Simulation summary

Task: estimate the RPBE on rescaled r2SCAN geometries result for migration of the O interstitial in molybdenum nitride MoN (space group Pnma) (host N pushed off its site and replaced by O in the relaxed initial state) (remark: not checked against measurements; the lowest interstitial has a host atom off its site, which may take a high barrier to reach; in the undisturbed crystal it would dissolve less, bind to vacancies much more strongly and perhaps move faster; the small cell strains the saddle, raising its energy; one hop wasn't confirmed by a DFT saddle, so a barrier may be higher; a lower path may have been missed; reaching this path from the most stable site may cost more).
Answer: migration energy for three-dimensional diffusion excluding zero-point energy 3.17 eV and energy barrier to diffusion in 3D with zero-point vibrational energy from r2SCAN 3.20 eV

Q: What does rev-vdW-DF2 give for RhCl3 adsorbed on Rh(111) precovered with 9.9 Si per nm² (1.01 nm² cell) (remark: a bond is so stretched that an adsorbate may be little more than its pieces; it may split as it lands)?
A: The sum of net atomic Bader charges over the adsorbate is -2.66 e, the work function change upon adsorption, ΔΦ is -0.10 eV and the wavenumber of the stiffest harmonic adsorbate mode is 297 cm⁻¹.

Task: estimate the HSE06 result for Mg on Hf's site next to W on Hf's site in monoclinic HfO2 (space group P21/c) (charge -2, spin 1, about C1 symmetry, nucleus: O with 2 Hf at 2.04 to 2.09 Å and 1 W at 2.06 Å, 2.06 Å from the atom with the most spin).
Answer: ¹⁷O A-tensor eigenvalue of smallest magnitude 2.90 MHz, intermediate-magnitude principal value of the ¹⁷O hyperfine tensor -3.24 MHz, largest-magnitude principal value of the ¹⁷O hyperfine tensor 7.46 MHz and core contribution to the ¹⁷O Fermi contact term 2.19 MHz

Task: estimate the RPBE//rev-vdW-DF2 result for dissociation of adsorbed SiClCH3 into adsorbed CH3 and SiCl on the (110) surface of tetragonal MoSi2, Mo/Si-terminated (remark: not checked against measurements).
Answer: reaction energy for separately adsorbed reactants and products 0.55 eV

Q: What does r2SCAN on r2SCAN+rVV10 geometries give for the reaction Ti-O + CH3OH → Ti-OCH3 + H-O of one molecule with one Ti-O bond in TiO2 with an amorphous structure (one bond selected for low E_TS, r = 1.84 Å, CN(attacked Ti) = 6 O, CN(leaving O) = 2 Ti, θ(Ti–O–Ti) = 101°) (remark: barely checked against measurements; a learned potential made the glass; other bonds change too; probably about 0.2 eV too low, to judge by coupled cluster on molecules; the search is unsure in glasses with a metal)?
A: The barrier to reaction from the molecule's energetically most favourable state beside the bond is 0.29 eV.

Q: What does r2SCAN+rVV10 give for one Ar atom in Hf2Si2O5N2 with an amorphous structure (saddle point at a single cell's diffusion bottleneck, whose center is 1.04 Å from the closest atom of the guest-free glass, closest contact d(Ar–O) = 2.51 Å) (remark: a learned potential made the glass; bonds of the glass change; what the saddle joins is unconfirmed; the top is approximate, as no saddle converged)?
A: The argon partial charge from Bader analysis is -0.01 e, the maximum atomic displacement of the glass is 1.63 Å and the deformation energy of the glass is 3.17 eV.

Task: estimate the HSE06 result for a Si dangling bond with C, C, N back bonds plus an extra O, near the interface of nitrided SiO2 and 4H-SiC(11-20) (distance 0.7 Å from interface 2 into 4H-SiC) (remark: one site in one model; the site was built around H, so may be tight; a lower structure may be missing; the passivant also bonds to other atoms; not checked against measurements).
Answer: binding energy with respect to atomic O (positive = exothermic binding), q = +1 → +1 2.63 eV

Q: What does r2SCAN give for an O atom (bonded to 1 In and 3 Zn; to 2 In and 1 Zn without the defect; 2.15 Å from the defect) at an O vacancy with one H 3.6 Å away (charge -1; as H on metal; the missing O was bonded to 2 In and 1 Zn; the metals nearest to the vacant site are Zn at 1.4 Å, Ga at 1.5 Å, In at 2.4 Å, Zn at 2.9 Å and Zn at 3.5 Å) in a-InGaZnO4 model prepared by cooling at 3 K/ps (remark: not checked against measurements; a learned potential made the glass; metals trap two of the electrons, and in HSE06 such forms are almost never as stable as charge +1; without the cell's charged background, about 0.2 eV higher per unit of positive charge; with the core hole its sign may differ)?
A: The initial-state chemical shift of the O 1s binding energy from its mean in the defect-free film is -0.33 eV and the initial-state O 1s core-level binding energy shift relative to the same atom in the defect-free structure is 0.15 eV.

Task: estimate the PBEsol on HSE06 geometries result for S on O's site in alpha-Al2O3 (space group R-3c) (charge +1, spin 1/2, about C2 symmetry, nucleus: S with 4 Al at 2.13 to 2.28 Å, part of the defect and with the most spin) (remark: this charge is never the stable one; the isotropic part lacks core polarization).
Answer: ³³S Fermi contact hyperfine coupling 23.4 MHz and uniaxial hyperfine constant (A∥ − a)/2 of sulfur-33 62.0 MHz

Task: estimate the r2SCAN result for a Si dangling bond (backed by two Si and one Ge) with added H near the interface of SiO2 on Si0.5Ge0.5(001) strained to Si (0.8 Å into the Si0.5Ge0.5 from interface 2) (remark: one site in one model; this method missed its lab check).
Answer: r(Si-H) at charge 0 1.480 Å, harmonic Si-H stretch wavenumber, charge state 0 2243 cm⁻¹, anharmonic Si-H stretch wavenumber, charge state 0 2180 cm⁻¹, Si-D stretch frequency in the harmonic approximation, charge state 0 1614 cm⁻¹ and anharmonic Si-D stretch wavenumber at charge state 0 1581 cm⁻¹

Q: What does DLPNO-CCSD(T)/CBS//B3LYP-D4 plus ωB97M-V/SMD solvation give for F⁻ attack on a Si(OH)2F-OSi(OH)3 cluster representing SiO2 with Si–O bond rupture in aqueous medium (2 additional explicit H₂O, etchant at 1 mol L⁻¹, associative reaction path) (remark: this method missed its lab check)?
A: The ΔG_RC relative to isolated reactants (T = 25 °C) is -17.9 kJ mol⁻¹, the relative Gibbs energy of TS1 (Si-F formation, 25 °C, separated reactants taken as zero) is -1.4 kJ mol⁻¹, the free energy ΔG of the reaction intermediate referenced to infinitely separated reactants (adduct, 25 °C) is -25.1 kJ mol⁻¹, the Gibbs free energy of TS2 (Si–O bond cleavage) relative to the separated reactants at 25 °C is 36.4 kJ mol⁻¹ and the G_rel of the product complex (25 °C, reference: infinitely separated reactants) is -18.5 kJ mol⁻¹.

Task: estimate the r2SCAN+rVV10 result for Al–Gd co-doped polar o-phase HfO2 (Pca2_1) with Al on 6.25% and Gd on 6.25% of cation sites, compensated by vacancies on 3.12% of O sites (mechanically free, single Hf28Al2Gd2O62 SQS, monodomain, long axis as 1, polarization as 3, sign of P taken from the fluorite reference) (remark: not checked against measurements; the polar phase is strongly distorted; uncertain, as one strain is very soft).
Answer: piezoelectric tensor component d31 3.5 pm/V, piezoelectric tensor component d32 -4.3 pm/V, piezoelectric tensor component d15 17.9 pm/V and piezoelectric tensor component d24 32.7 pm/V